r2SCAN meta-GGA run on LaTaO4 in Cmc21, +2% uniaxial strain along [010], other dimensions held finished: mean distance to the nearest neighbour = 2.031 Å, shortest distance from La to its first shell of neighbours = 2.402 Å, longest distance from La to its first shell of neighbours = 3.027 Å
r2SCAN meta-GGA run on cubic ZrCu3S4 in P-43m, in the unit cell of TiCu3S4 finished: mean distance to the nearest neighbour = 2.375 Å, mean distance from the Zr site to its 4 nearest neighbours = 2.399 Å
HSE06 hybrid DFT run on orthorhombic K2Na2TiTe4 in C222, ε_biax = +2% in the (100) plane, all other strains zero finished: mean distance to the nearest neighbour = 2.942 Å, shortest distance from Na to its first shell of neighbours = 3.042 Å, longest distance from Na to its first shell of neighbours = 3.086 Å
r2SCAN meta-GGA run on orthorhombic Rb2PdO2 in Cmc2_1, in the unit cell of K2PdO2 finished: mean distance to the nearest neighbour = 2.280 Å, mean distance from the Rb site to its first shell of neighbours = 2.679 Å
r2SCAN meta-GGA run on Sc3AlN4 in C2/m, +1.5% biaxial strain in the (001) plane, other dimensions held finished: mean distance to the nearest neighbour = 2.184 Å, shortest distance from N to its first shell of neighbours = 2.163 Å, longest distance from N to its first shell of neighbours = 2.290 Å
r2SCAN+rVV10 run on Zn4Se3Te in Pmm2, +1.8% shear strain between [100] and [001] finished: mean distance to the nearest neighbour = 2.528 Å, shortest distance from Te to its first shell of neighbours = 2.663 Å, longest distance from Te to its first shell of neighbours = 2.674 Å
r2SCAN meta-GGA run on CuPd2Sn in Fm-3m, on the lattice of HfPd2Sn finished: mean distance to the nearest neighbour = 2.840 Å, mean distance from the Cu site to its 8 nearest neighbours = 2.840 Å
r2SCAN meta-GGA run on FeSi in P6/mmm, on the lattice of FeGe finished: mean distance to the nearest neighbour = 2.502 Å, mean distance from the Si site to its 6 nearest neighbours = 2.509 Å
r2SCAN meta-GGA run on Sn5CdSe6 in C2/m, on the lattice of Sn5GeSe6 finished: mean distance to the nearest neighbour = 2.905 Å, mean distance from the Cd site to its 6 nearest neighbours = 2.887 Å
HSE06+D3 run on hexagonal ZrS2 in P6_3mc, ε_biax = -4.5% in the (0001) plane, all other strains zero finished: mean distance to the nearest neighbour = 2.520 Å, shortest distance from S to its first shell of neighbours = 2.520 Å, longest distance from S to its first shell of neighbours = 2.521 Å
r2SCAN meta-GGA run on In3GaAlSb5 in R3m, +4.5% shear strain between [0001] and [1-100] finished: mean distance to the nearest neighbour = 2.728 Å, shortest distance from Sb to its first shell of neighbours = 2.659 Å, longest distance from Sb to its first shell of neighbours = 2.842 Å
r2SCAN meta-GGA run on tetragonal AgLu2AsSe2 in I-4m2, in the unit cell of AgIn2AsSe2 finished: mean distance to the nearest neighbour = 2.626 Å, mean distance from the Lu site to its 4 nearest neighbours = 2.654 Å
r2SCAN meta-GGA run on orthorhombic CaScZn4 in Pmmm, ε_biax = +2% in the (001) plane, all other strains zero finished: mean distance to the nearest neighbour = 2.696 Å, shortest distance from Ca to its first shell of neighbours = 3.124 Å, longest distance from Ca to its first shell of neighbours = 3.405 Å
HSE06 hybrid DFT run on tetragonal Ag2CdGeS4 in I-42m, +2% strain along [100], no Poisson relaxation finished: mean distance to the nearest neighbour = 2.369 Å, shortest distance from S to its first shell of neighbours = 2.241 Å, longest distance from S to its first shell of neighbours = 2.590 Å
r2SCAN meta-GGA run on CaAuAl in P-62m, on the lattice of CaCuAl finished: mean distance to the nearest neighbour = 2.772 Å, mean distance from the Au site to its 9 nearest neighbours = 2.845 Å
r2SCAN meta-GGA run on TiP-type ZrAs, sheared by +1.8% between the [11-20] and [0001] axes finished: mean distance to the nearest neighbour = 2.688 Å, shortest distance from Zr to its first shell of neighbours = 2.658 Å, longest distance from Zr to its first shell of neighbours = 2.825 Å